r²SCAN run on B2 PdAl (Pm-3m), (110) surface, ending in PdAl over PdAl finished: tensile surface stress averaged over directions = 3.1 N/m
HSE06 run on Mg(Ta₀.₈₉₃Bi₀.₁₀₇)₂O₆ (P4₂/mnm), configurationally random alloy finished: calculated band gap with spin-orbit coupling = 3.15 eV
r²SCAN+rVV10 with HSE06 band edges run on cubic mercury zinc sulfide Hg₃ZnS₄ (P4̄3m), lithium incorporated on the zinc sublattice (Li_Zn) finished: transition level above valence band (+1/-1) = 0.14 eV, transition level below conduction band (+1/-1) = 0.91 eV
r²SCAN run on tetragonal rubidium copper titanium sulfide Rb₂Cu₂TiS₄(001) surface (P4₂/mcm), terminated by a half layer of Rb over 2 S (remark: The ionisation energy lies outside the usual range, so it may be wrong) finished: surface energy = 0.35 J/m²
r²SCAN on a learned potential's paths run on stannite copper cadmium tin sulfide (I4̄2m), copper interstitial migration, ion charge: 1, path: the easiest finished: migration barrier = 0.10 eV
r²SCAN+U run on triclinic sodium ferrate(IV) (P1̄), (11̄2) surface, terminated by O (out of Na₄O₄) over Na (out of Na₂FeO₂), NaFeO₂ (out of Na₂FeO₂), Na₄O₃ (out of Na₄O₄) and Na₂FeO₂, from the bulk band edges finished: ionization potential = 4.45 eV
r²SCAN with HSE06 band edges run on CaGa2S4 (Fddd), Ga on S's site, site 32h at 0.0 0.34 0.5, in the growth that favours it most (remark: further charges may be stable) finished: formation energy with Fermi level at valence band top (charge +3) = -1.66 eV, formation energy with Fermi level at valence band top (charge +2) = -0.43 eV, formation energy with Fermi level at valence band top (charge +1) = 0.84 eV, formation energy with Fermi level at valence band top (charge 0) = 3.59 eV, formation energy with Fermi level at valence band top (charge -1) = 5.93 eV, formation energy with Fermi level at valence band top (charge -2) = 8.83 eV
r²SCAN+U run on La₂NiPt₀.₅Mn₀.₅O₆ (P2₁/c), configurationally random alloy finished: mixing energy = 5.4 meV/atom, interaction parameter = 0.215 eV per shared site, net spin moment = 0.35 μB/atom, density = 7.65 g/cm³, volume above Vegard's law = 0.2 %
r²SCAN+rVV10 with HSE06 band edges run on orthorhombic cesium terbium zinc selenide CsTbZnSe₃ (Cmcm), cesium vacancy defect (Vac_Cs) (remark: further charges may be stable; 4f levels left out) finished: transition level above valence band (0/-1) = 0.27 eV, transition level below conduction band (0/-1) = 2.72 eV
r²SCAN run on C-type yttrium oxide, silicon incorporated on the yttrium sublattice (Si_Y) (remark: some electrons of Si_Y(-2) may be the host's own) finished: transition level above valence band (-1/-2) = 4.70 eV
r²SCAN run on LaPdCd2 (Cmcm), (100) surface, ending in LaPdCd2 over LaPdCd2 finished: work function = 3.40 eV
r²SCAN with HSE06 band edges run on tetragonal Be₂GeSiP₄ (I4̄), carbon incorporated on the phosphorus sublattice (C_P), in the growth that favours it most finished: formation energy with Fermi level in mid gap = 1.87 eV